DFT results

Task: estimate the HSE06 ΔSCF on r2SCAN+rVV10 geometries result for a C atom (in C3H7AlO; bonded to 3 H and C; one of 2 alike) of the adsorbed product of the step O-H* + O-AlMe(OiPr)* → (O)2Al(OiPr)* + CH4 (earlier: AlMe2(OiPr) monomer binds at O-H and loses Me as CH4) on OH-terminated amorphous SiO2 (4.1 OH nm⁻²) (θ = 0.69 nm⁻²) (remark: its lab check passed, but had no case like this; one small patch, and a learned potential made the glass; the surface is metastable, as it has a lower form; the product may have lower forms).
Answer: carbon 1s ionisation energy referred to the adsorbate-free surface's vacuum level after calibration against a single measured line 290.73 eV

Task: estimate the DFT-PBEsol result for calcium and titanium co-doped zinc blende AlN, 16.7 at.% Ca and 16.7 at.% Ti on the cation sublattice (fully relaxed, single Al32Ca8Ti8N48 SQS) (remark: not checked against measurements).
Answer: energy above the wurtzite phase 72.6 meV per formula unit

Q: What does rev-vdW-DF2 give for the band of the bend of SiH bonded to four Si (2 modes per cell) at the reacting site after the step SiH3CH3(g) → SiH2CH3* + H* (at an adatom and the nearest rest atom (bare Si and bare Si)) on clean Si(111)-2×2 with adatoms (1.5 nm² cell) (remark: the product may have lower forms)?
A: The intensity-weighted average harmonic wavenumber is 544 cm-1.

Q: What does scalar-relativistic PBE0 give for an isolated Mg⁰–As⁰ atom pair (lowest-energy electronic solution found, head-on encounter, energy as E_CM) (remark: not checked against measurements)?
A: The distance of closest approach at 1 eV is 1.959 Å, the distance of closest approach at 3 eV is 1.791 Å, the distance of closest approach at 10 eV is 1.522 Å, the distance of closest approach at 30 eV is 1.205 Å, the distance of closest approach at 100 eV is 0.903 Å and the distance of closest approach at 300 eV is 0.684 Å.

Task: estimate the DFT (r2SCAN) result for the laterally shifted antiphase boundary on (110) in gallium antimonide (GaSb) (F-43m) (with an in-plane translation away from the ideal structure) (remark: not checked against measurements).
Answer: fault energy per unit area 551 mJ/m²

Task: estimate the DFT (r2SCAN) result for interstitial Au in monoclinic HfO2 (P21/c) (net spin 0 μB at charge +1 and 1 μB at charge 0) (remark: one charge is never the lowest (negative U); the host also self-traps holes; such values missed their lab check).
Answer: PL FWHM (0 K, hole capture, initial charge 0) 0.50 eV

Q: What does PBE0-D3(BJ)//ωB97X-D3(BJ) give for the product complex of the gas-phase ligand exchange WCl6 + AlH(CH3)2 → WHCl5 + Al(CH3)2Cl (singlet) (remark: not checked against measurements)?
A: The enthalpy at 298 K with respect to the infinitely separated reactants is -152.5 kJ mol⁻¹.

Task: estimate the B2GP-PLYP-D3(BJ)//ωB97X-D3(BJ) result for dissociative electron capture by gaseous ReF3 to give ReF2 + F⁻ (remark: not checked against measurements).
Answer: 0 K thermochemical threshold energy 1.35 eV

Q: What does HSE06 ΔSCF on r2SCAN geometries give for nitrogen at the phosphorus position in indium phosphide (InP) (charge 0, atom: P with 4 In at 2.55 to 2.59 Å, 4.1 Å from the defect) (remark: such values missed their lab check, which had only other elements; one k-point can split like atoms by about 0.3 eV)?
A: The ΔE_B(P 2p) relative to the perfect crystal is -0.01 eV.

Q: What does DFT (r2SCAN) give for oxygen at the phosphorus position in gallium phosphide (GaP) (q = +1)?
A: The on-site force constant of O along the softest direction is 4.0 eV/Å², the intermediate principal on-site spring constant k_mid of oxygen is 10.0 eV/Å² and the on-site force constant of O along the stiffest direction is 10.0 eV/Å².

Q: What does RPBE//rev-vdW-DF2 give for Cr3Si-type Mo3Si?
A: The ΔE_f is -0.31 eV per atom.
In experiments on it, the formation enthalpy is -116.5 kJ/mol (cubic).

Task: estimate the DFT-PBEsol result for interfacial Sn at coincident Cu(111)/Ti(0001) (one impurity atom per 0.66 nm², near-coincidence match of 4:3 surface cells, in-plane rotation 30°, misfit accommodated by straining the titanium -0.6% and -0.6%) (remark: the same calculation in r2SCAN missed its lab check; an idealized interface, with no sites tried inside the Ti; the conductor would break within itself first).
Answer: ΔW_sep per solute atom (Rice-Wang), solute on the Ti fracture surface, negative for embrittlement -1.03 eV

Task: estimate the DFT (LDA) result for polar orthorhombic (Pca21) Hf0.5Zr0.5O2 with Ga on 6.25% of the cation sites and compensating vacancies on 1.56% of the O sites (film orientation (001), biaxial strain -2%, one Hf15Zr15Ga2O63 SQS, switching path: uniform, polar ↔ spacer layer swap) (remark: not checked against measurements).
Answer: energy barrier to polarisation reversal, ΔE_b 46.8 meV per formula unit, total energy change on polarization reversal with the dopant configuration frozen 31.2 meV per formula unit and half of the polarisation reversal 2P_s along the c-axis 53.0 μC/cm2

Q: What does HSE06 on r2SCAN geometries give for an O atom (bonded to 1 In and 2 Ga at 1.82 to 2.13 Å) in non-crystalline In–Ga–Zn oxide with [In]:[Ga]:[Zn] = 1:2:1 (no defects, quench #2) (remark: such values missed their lab check; a learned potential made the glass)?
A: The C_Q (e²qQ/h) of ¹⁷O is 5.04 MHz.

Task: estimate the r2SCAN+rVV10 result for a single Mo adatom on Cu(111) with Ge in a quarter of its top layer (remark: the added element's arrangement is assumed).
Answer: shortest distance to an Cu atom at the most stable adsorption site 2.57 Å, adsorption height at the most stable site, measured from the clean surface's topmost atom 1.90 Å, Bader charge q in the most favorable site 0.43 e and adatom spin moment magnitude (Hirshfeld) at the preferred adsorption site 4.12 μB

Task: estimate the rev-vdW-DF2 result for the reaction Ru(cod)(CO)3(g) + 1/9 (CH3)3CNH2(g) → Ru(s) + 59/18 CH3CCH(g) + 3/2 CO2(g) + 1/9 HCN(g) (cod: 1,5-cyclooctadiene) (remark: this method missed its lab check, putting depositions too far uphill).
Answer: E_elec(products) − E_elec(reactants) 5.01 eV, reaction Gibbs energy at 200 °C with all gaseous species at partial pressures of 1 bar 1.55 eV, reaction Gibbs energy at 300 °C with all gaseous species at partial pressures of 1 bar 0.90 eV and reaction Gibbs energy at 400 °C with all gaseous species at partial pressures of 1 bar 0.25 eV

Q: What does r2SCAN+rVV10 give for Hf0.5Zr0.5O2 in the monoclinic P21/c phase (epitaxial constraint: polar phase (001), biaxial strain +2%, orientation of lowest energy for this phase, 1 SQS, Hf16Zr16O64)?
A: The monoclinic β angle is 99.6 °, the cell volume per cation is 34.84 Å³ and the average in-plane stress (positive = tensile, negative = compressive) is -0.1 GPa.

Task: estimate the DFT-PBEsol result for S-substituted rutile TiO2 (1 S_O per 8-f.u. cell) (stress-free, space group Cm, the ideal rutile cell's axes a ≤ b, single domain at 0 K and fixed strain) (remark: the same calculation in r2SCAN+rVV10 missed its lab check; the cell is polar, so this may be a frozen ferroelectric's response; undoped rutile TiO2 comes out much too soft).
Answer: large-signal ε_r (E ∥ c, ±1 MV/cm) 96.1, field-induced polarization at 1 MV/cm along the c axis 8.42 μC/cm2 and energy stored per unit volume in a 1 MV/cm field parallel to c 4.22 J/cm³

Q: What does HSE06 ΔSCF on r2SCAN+rVV10 geometries give for a C atom (bonded to 3 H and C) of intact adsorbed acetic acid on bare α-Al2O3(0001) (coverage 0.73 per nm²) (remark: not checked against measurements; at best metastable, as a reacted form is lower)?
A: The C 1s binding energy minus that of C bonded to 3 H and C in gaseous AcOH is -0.35 eV.

Task: estimate the rev-vdW-DF2 result for the reaction MoH2(Cp)* → MoH2* + (Cp)* on Mo(110).
Answer: length of the breaking Mo-C bond in the transition state 3.24 Å, magnitude of the imaginary vibrational wavenumber at the saddle point, slab kept rigid 43 cm-1, net Bader charge of the adsorbate at the transition state -1.65 e and zero-point energy correction to the forward activation energy -0.15 eV

Task: estimate the r2SCAN + Kubo-Greenwood on PBEsol geometries result for random vacancies on the Si sublattice of nickel silicide (NiSi2) (Fm-3m) (18% of Si sites, equivalent to 12.1 per 100 total lattice sites, no thermal vibrations, isotropic average) (remark: not checked against measurements; not fully relaxed).
Answer: residual resistivity ρ_0 131 uOhm cm and ratio of residual resistivity ρ_0 to defect content 11 μΩ cm per % of sites

Q: What does r2SCAN with HSE06 band edges give for zirconium at the yttrium position in trigonal FOY (remark: less sure for a partly filled d or f shell; the carriers may be the host's own; a charge may not be stable; the host's gap may be too narrow; this method missed its lab check)?
A: The (0/-) thermodynamic transition level above the valence band edge is 5.92 eV, the (0/-) thermodynamic transition level below the conduction band edge is 0.72 eV, the (-/2-) thermodynamic transition level above the valence band edge is 6.31 eV and the (-/2-) thermodynamic transition level below the conduction band edge is 0.33 eV.

Q: What does r2SCAN+rVV10 give for the reaction MoO2Cl2 → MoO2Cl* + Cl* at a full inhibitor layer of butanal (bound by butanal → C4H7O* + ½ H2; 5.6 per nm²) on clean TiN (100) facet (surface cell area 1.78 nm²) (remark: not checked against measurements; from a constrained structure, not a true saddle; the top may be a constrained point on the way into the layer)?
A: The TS energy relative to separated reactants is 0.22 eV and the TS energy on the inhibited surface relative to that on the uninhibited surface, each at its best site is 4.18 eV.

Q: What does r2SCAN+rVV10//rev-vdW-DF2 give for O-precovered Rh(111) (9.9 O per nm²) with adsorbed RhCl (supercell area of 1.01 nm²) (remark: the same calculation in rev-vdW-DF2 missed its lab check on clean surfaces; the layer rearranges into a higher form than its reference, and a lower one may exist; the search may have missed a lower arrangement of the layer; the slab's lower magnetic state isn't used)?
A: The formation energy (reference species: Rh(s), HCl(g), H2(g)) is 0.87 eV and the change in adsorption energy relative to the clean surface (positive = weaker binding) is 0.76 eV.